Computed values

ωB97M-V//ωB97X-D3(BJ) run on gaseous W(OMe)4, name: tetramethoxotungsten (remark: not checked against measurements) finished: adiabatic ionization energy = 6.14 eV, adiabatic electron affinity = 0.36 eV